DFT results

* rutile tin(IV) oxide in P42/mnm, V_O–V_Sn pair, charge -1, spin 1/2, about C1 symmetry, nucleus: Sn with 6 O at 2.06 to 2.09 Å, 3.58 Å from the atom with the most spin: hybrid DFT (HSE06) (remark: the isotropic part lacks core polarization) ¹¹⁹Sn isotropic hyperfine parameter 22.5 MHz, anisotropic ¹¹⁹Sn hyperfine coupling constant b (A∥ = a + 2b) -0.83 MHz